Calculated properties

The recoil ejection of SiCl from the surface of hydrogen-terminated silicon (110) surface (one H per topmost atom) after uptake of 0.8 HCl per square nanometer (kick along the outward normal to the group SiCl as a whole, which has 3 Si-Si bonds to the surface and whose Si lies 2.59 Å below the highest atom, 1.25 nm² cell at 0 K, one trajectory after a recoil of 10.49 eV) was studied in r²SCAN molecular dynamics, where its greatest force pulling the SiCl back equals 4.09 eV/Å, its rise of the SiCl at the greatest force equals 1.34 Å, its angle of its flight from the normal (as the SiCl comes clear) equals 62 degrees, its kinetic energy of its lateral motion (as the SiCl comes clear) equals 0.52 eV, its kinetic energy of its rotation and vibration (as the SiCl comes clear) equals 0.54 eV and its kinetic energy of the slab (as the SiCl comes clear) equals 2.00 eV.